First-principles data

Within transition-state theory on HSE06-D3(BJ)//r2SCAN+rVV10, the etch step (*O)2Si(OH)2 + H2O(g) → (*O)Si(OH)3 + *OH (H2O breaking the Si-O back bond, with a neighbouring group of the surface as the proton's relay) on α-quartz SiO2(0001) with 9.7 geminal silanols per nm² (1.44 nm² cell) (remark: r2SCAN+rVV10 missed its lab check on barriers; a higher saddle may lie on the way) is found to have a decadic logarithm of the barrier-crossing frequency per vacant site in s⁻¹ from the gas at 1 Torr and 25 °C of -24.3, a decadic logarithm of the barrier-crossing frequency per vacant site in s⁻¹ from the gas at 1 Torr and 250 °C of -13.3, a decadic logarithm of the barrier-crossing frequency per vacant site in s⁻¹ from the gas at 1 Torr and 600 °C of -7.4, a log10 of the elementary-step rate constant in s⁻¹ from the adsorbed state at T = 25 °C of -21.9, a log10 of the elementary-step rate constant in s⁻¹ from the adsorbed state at T = 250 °C of -7.6 and a log10 of the elementary-step rate constant in s⁻¹ from the adsorbed state at T = 600 °C of -0.1.
Within transition-state theory on ωB97M-V//r2SCAN+rVV10 with a CCSD(T) cluster correction, the etch step (*Si)3SiF + CF2(g) → (*Si)2SiF-CF2-*Si (CF2 inserting into the Si-Si back bond) on Si(111) with one F bonded to every outermost Si atom (1.15 nm² cell) (remark: r2SCAN+rVV10 missed its lab check on barriers) is found to have a common logarithm of the reaction frequency per free site in s⁻¹ at 25 °C, gas supplied at 1 Torr of -6.7, a common logarithm of the reaction frequency per free site in s⁻¹ at 250 °C, gas supplied at 1 Torr of -3.4, a common logarithm of the reaction frequency per free site in s⁻¹ at 600 °C, gas supplied at 1 Torr of -1.4 and a log10 k$_{ads}$→TS (s⁻¹) at 25 °C, adsorbed state as reactant of 2.4.